Compound  Space group  Case  Functional  Remark  Result
AgNi2O4  P-1, No. 2  -  r2SCAN  -  mean atomic volume 11.4 A^3/atom
BaMn5O6  P31m, No. 157  -  r2SCAN+U  -  calculated smallest direct gap 1.44 eV
W2OsB  P212121  no spin  r2SCAN  -  volumetric mass density 18.41 g cm⁻³; energy of cohesion 7.72 eV atom⁻¹; Fermi-level density of states 0.38 per eV per atom
Rb2DyCuSe3  R-3m  -  HSE06  4f levels left out  calculated bandgap 1.50 eV
CsKTl2S4  I422, No. 97  -  r2SCAN  -  volumetric mass density 5.02 g cm⁻³; decomposition energy (negative if stable) 40 meV atom⁻¹; energy of cohesion 2.96 eV atom⁻¹
Mn2Au  I4/mmm, No. 139  -  PBE  -  E_form -0.04 eV atom⁻¹
LuNbO4  Cmcm  -  PBE  -  volumetric mass density 5.70 g cm⁻³; decomposition energy (negative if stable) 98 meV atom⁻¹; energy of cohesion 6.96 eV atom⁻¹
NaNbS2  P63/mmc, No. 194  -  r2SCAN  -  E_form -1.43 eV atom⁻¹
Bi2NiCoO6  I4mm, No. 107  -  r2SCAN+U  -  total magnetic moment per atom 0.00 Bohr magnetons per atom
BaPd2Ag3  P6/mmm, No. 191  -  r2SCAN  -  mean atomic volume 21.0 A^3/atom
AsTeI  P3m1  -  r2SCAN+rVV10  -  mean atomic volume 31.9 A^3/atom
Rb2WNF5  I4mm, No. 107  gap: HSE06, wavelength: 589, thickness: 500  r2SCAN with independent particles and HSE06's gap, at 589 nm  -  index of refraction at λ = 589 nm (if hν is below the direct bandgap) 1.58; birefringence Δn at 589 nm for a photon energy below the direct gap 0.194